First-principles data

* tetragonal Ta₂Co (space group I4/mcm), Ga_Ta defect, substituted fraction x = 1/16: r²SCAN density of states N(E) averaged over approximately EF ± 0.4 eV 0.870 states/eV per atom
* hexagonal Hf₄ZnInN₂ (space group P6̄m2), neutral Hf_Zn defect, 32-site supercell: r²SCAN density of states N(E) averaged over approximately EF ± 0.4 eV 0.420 states/eV per atom
* monoclinic Mn₄CrO₈ (space group C2/m), neutral Cr_Mn defect (site 1 of 3), 26-site supercell: GGA-PBEsol (remark: not the ground state) density of states N(E) averaged over approximately EF ± 0.4 eV 0.436 states/eV per atom, spin polarization ratio near the Fermi energy 10.39 %, net magnetic moment of the simulation cell (spin only) 32.42 μB, highest spin moment of any atom 3.796 μB
* triclinic Hf₂VS₃Se₃ (space group P1), neutral S_Hf defect (next to 4 S and 2 Se), 36-site supercell: HSE06+D3(BJ) density of states N(E) averaged over approximately EF ± 0.4 eV 0.046 states/eV per atom, spin polarization ratio near the Fermi energy 72.99 %, net magnetic moment of the simulation cell (spin only) 4 μB, highest spin moment of any atom 1.346 μB
* cubic LaHg₂Tl (space group Fm3̄m), neutral V_Tl defect, 32-site supercell: GGA-PBEsol density of states N(E) averaged over approximately EF ± 0.4 eV 0.453 states/eV per atom
* hexagonal Ti₆CuGa₂ (space group P6̄2m): GGA-PBEsol density of states N(E) averaged over approximately EF ± 0.4 eV 1.149 states/eV per atom, shear modulus (VRH average) 64.44 GPa, VRH Young's modulus 166.5 GPa, C11 221.1 GPa, C12 96.25 GPa, C13 94.05 GPa
* 4Hb-TaSe2 (space group P63/mmc), Bi substituting for Ta (site 1 of 2), 1 in 16: rVV10 (remark: doubtful: the cells may differ in a second way, such as a distortion that only some of them made, so their differences needn't come from the stated change) density of states N(E) averaged over approximately EF ± 0.4 eV 0.527 states/eV per atom
* cubic CaScZn₄ (space group F4̄3m), Hg_Zn defect, substituted fraction x = 1/16: r²SCAN density of states N(E) averaged over approximately EF ± 0.4 eV 0.490 states/eV per atom
* face-centered cubic Al, Ta_Al defect, 1.85% Ta-doped: HSE06 (remark: doubtful: the k-mesh, or the interpolation on it, may be too coarse) density of states N(E) averaged over approximately EF ± 0.4 eV 0.324 states/eV per atom
* UNi4Sn (space group F-43m), neutral Ni-on-Sn antisite, 24-atom cell: r²SCAN density of states N(E) averaged over approximately EF ± 0.4 eV 1.065 states/eV per atom, spin polarization ratio near the Fermi energy 29.84 %, highest spin moment of any atom 1.317 μB
* hexagonal Mn₄SnSb₃ (space group P6̄m2), neutral Sb_Mn defect (next to 2 Mn, 3 Sb and 3 Sn), 32-site supercell: GGA-PBEsol density of states N(E) averaged over approximately EF ± 0.4 eV 0.823 states/eV per atom, spin polarization ratio near the Fermi energy -37.11 %, net magnetic moment of the simulation cell (spin only) 40.71 μB, highest spin moment of any atom 3.104 μB
* orthorhombic Si₂GeSn (space group Imm2), Bi_Sn defect, substituted fraction x = 1/8: vdW-DF2 density of states N(E) averaged over approximately EF ± 0.4 eV 0.174 states/eV per atom
* anti-ThCr2Si2-type La₂BiO₂, B_O defect, 10% B-doped: HSE12s density of states N(E) averaged over approximately EF ± 0.4 eV 0.163 states/eV per atom
* Ti3C2Si (space group P63/mmc), La substituting for Ti (6-fold site), 16.7% La: HISS density of states N(E) averaged over approximately EF ± 0.4 eV 0.195 states/eV per atom
* BaAg2IrF8 (space group P2/m), neutral Cu interstitial, 36-atom cell: r²SCAN+D3(BJ)-ATM (remark: doubtful: the average over energy may be far from the value at the Fermi level itself, and can even change the other way) density of states N(E) averaged over approximately EF ± 0.4 eV 0.307 states/eV per atom
* tetragonal TaNbC₂ (space group P4/nmm), Ti_Nb defect, substituted fraction x = 1/8: HSE12 density of states N(E) averaged over approximately EF ± 0.4 eV 0.260 states/eV per atom
* MnCo4Pd (space group P2/m): r²SCAN density of states N(E) averaged over approximately EF ± 0.4 eV 0.686 states/eV per atom, spin polarization ratio near the Fermi energy -59.10 %, highest spin moment of any atom 3.772 μB
* Sr2Rh3PtGa4 (space group P-4m2), neutral Ga vacancy (site 2 of 3), 30-atom cell: r²SCAN density of states N(E) averaged over approximately EF ± 0.4 eV 0.356 states/eV per atom
* hexagonal NbN (space group P6̄2m), neutral V_Nb defect (3-fold site), 36-site supercell: GGA-PBEsol density of states N(E) averaged over approximately EF ± 0.4 eV 0.228 states/eV per atom
* cubic TaRuCoZn (space group F4̄3m), neutral Ta_Co defect, 32-site supercell: HSE06 density of states N(E) averaged over approximately EF ± 0.4 eV 0.263 states/eV per atom
* WMoSn (space group I4/mmm): LDA density of states N(E) averaged over approximately EF ± 0.4 eV 0.411 states/eV per atom
* Sr2Cu3O5 (space group Cmmm), Co substituting for Cu (site 1 of 2), 1 in 12: GGA-PBEsol density of states N(E) averaged over approximately EF ± 0.4 eV 0.339 states/eV per atom, spin polarization ratio near the Fermi energy -27.18 %, net magnetic moment of the simulation cell (spin only) 2.487 μB, highest spin moment of any atom 1.637 μB
* BaCaCuO3 (space group C2/m): r²SCAN density of states N(E) averaged over approximately EF ± 0.4 eV 0.124 states/eV per atom
* monoclinic Ni₃Bi₂Se₂ (space group C2/m), Pt_Ni defect (site 1 of 3), substituted fraction x = 1/12: TM density of states N(E) averaged over approximately EF ± 0.4 eV 0.361 states/eV per atom